First-principles data

Calculations on neutral vanadium on the Hf site (next to 1 C and 5 N) in Hf$_3$VCN$_3$ [#38] (32-atom cell, from the pure elements) with r2SCAN meta-GGA (remark: doubtful) yield an E$_f$ of 1.56 eV.
Calculations on a neutral Rb vacancy (site 3 of 3) in FrRb$_3$Se$_2$ [#115] (24-atom cell, from the pure elements) with HSE06 hybrid DFT (remark: doubtful: it includes the strain energy of another functional's geometry) yield an E$_f$ of 2.85 eV.
Calculations on neutral Ru on the Bi site (site 1 of 2) in NaRuBi$_2$O$_6$ [#146] (30-atom cell, from the pure elements) with MS0 (remark: doubtful: it includes the strain energy of another functional's geometry) yield an E$_f$ of 1.08 eV.
Calculations on a neutral O vacancy (site 4 of 4) in Pb2HfTiO6 [Cm] (30-atom cell, from the pure elements) with r²SCAN+rVV10 yield an E$_f$ of 5.59 eV.
Calculations on a neutral Pt vacancy (site 3 of 4) in ordered Zr$_{0.25}$Ti$_{0.75}$PtSi [#6] (24-atom cell, from the pure elements) with optB88-vdW (remark: doubtful: it includes the strain energy of another functional's geometry) yield an E$_f$ of 2.62 eV.
With r²SCAN+rVV10, we obtain for neutral Zn on the Ga site in YZnGa$_2$ [#123] (32-atom cell, from the pure elements) an E$_f$ of 0.45 eV.
Calculations on a neutral Li interstitial defect in Mn$_2$CrGeS$_6$ [#146] (30-atom cell, from the pure elements) with HSE06 hybrid DFT (remark: doubtful: it includes the strain energy of another functional's geometry) yield an E$_f$ of -2.22 eV.
Calculations on a neutral vanadium vacancy in V$_2$MoCr [#123] (32-atom cell, from the pure elements) with DFT (PBEsol) yield an E$_f$ of 3.69 eV.
With rev-vdW-DF2, we obtain for a neutral C interstitial in PtPd2Te6 [P-3m1] (36-atom cell, from the pure elements) (remark: doubtful: it includes the strain energy of another functional's geometry) an E$_f$ of 4.30 eV.
Calculations on a neutral Ag vacancy in NaAg$_2$PS$_4$ [#121] (32-atom cell, from the pure elements) with r2SCAN meta-GGA yield an E$_f$ of 0.76 eV.
Calculations on neutral Ga on the Cu site in Pt$_2$CuGa [#139] (32-atom cell, from the pure elements) with SevenNet-0 (machine-learned potential) yield an E$_f$ of -0.49 eV.
With r²SCAN+D3(BJ)-ATM, we obtain for neutral Ge on the Ti site in TiPdGe [#216] (24-atom cell, from the pure elements) an E$_f$ of 2.47 eV.
Calculations on a neutral As vacancy (site 2 of 2) in YScAs$_2$O$_8$ [#119] (36-atom cell, from the pure elements) with HSE06 hybrid DFT (remark: doubtful: it includes the strain energy of another functional's geometry) yield an E$_f$ of 9.18 eV.
Calculations on a neutral As vacancy in VPd$_5$As [#123] (28-atom cell, from the pure elements) with SevenNet-l3i5 (machine-learned potential) yield an E$_f$ of 2.32 eV.
Calculations on a neutral N interstitial in ScZr6N8 [Fm-3m] (30-atom cell, from the pure elements) with HSE06 hybrid DFT (remark: doubtful: it includes the strain energy of another functional's geometry) yield an E$_f$ of 3.46 eV.
Calculations on a neutral Bi vacancy (site 1 of 3) in bismuth sulphide [#2] (30-atom cell, Bi-rich) with optB88-vdW (remark: doubtful: it includes the strain energy of another functional's geometry) yield an E$_f$ of 2.90 eV.
Calculations on a neutral N interstitial defect in BaTa$_5$O$_8$ [#83] (28-atom cell, from the pure elements) with r2SCAN meta-GGA yield an E$_f$ of -0.26 eV.
Calculations on a neutral Mo vacancy in TaNb$_2$W$_2$Mo [#38] (24-atom cell, from the pure elements) with PET-MAD-S 1.6 (machine-learned potential) yield an E$_f$ of 3.18 eV.
Calculations on a neutral Ga vacancy in HfRuPdGa [#119] (32-atom cell, from the pure elements) with DFT (PBEsol) yield an E$_f$ of 2.97 eV.
With SOGGA, we obtain for a neutral Al vacancy (site 2 of 5) in GaAl$_5$N$_5$P [#8] (36-atom cell, from the pure elements) (remark: doubtful: it includes the strain energy of another functional's geometry) an E$_f$ of 2.23 eV.
Calculations on a neutral native O interstitial in gallium orthotantalate [#30] (24-atom cell, from the pure elements) with r²SCAN+D3(BJ)-ATM yield an E$_f$ of 1.81 eV.
Calculations on a neutral native Te interstitial in RhTe$_6$Cl$_3$ [#167] (40-atom cell, from the pure elements) with PET-MAD-S 1.6 (machine-learned potential) (remark: doubtful: it includes the strain energy of another functional's geometry) yield an E$_f$ of 1.30 eV.
With PET-MAD-S 1.6 (machine-learned potential), we obtain for a neutral Ga-on-Cu antisite (4-fold site) in Ca2Cu3ZnGa4 [P-4m2] (30-atom cell, from the pure elements) an E$_f$ of -0.44 eV.
Calculations on neutral In on the Sb site in ordered In$_{0.75}$Ga$_{0.25}$As$_{0.75}$Sb$_{0.25}$ [#160] (32-atom cell, from the pure elements) with r2SCAN meta-GGA (remark: doubtful) yield an E$_f$ of 1.37 eV.